1. TiNi6Si4 in #187: r2SCAN+rVV10 DOS within ~0.4 eV of EF 0.501 states/eV per atom
2. CaNiAg4 in #187: SevenNet-0 (machine-learned potential) E_f -0.07 eV atom⁻¹
3. In5Al2As4Bi3 in #160: GGA-PBEsol DOS within ~0.4 eV of EF 0.110 states/eV per atom
4. ordered Cs0.5Rb0.5In0.5Ga0.5O2 in #82: DD-r2SCANH+SOC theoretical lowest direct band-gap energy E_dir 5.459 eV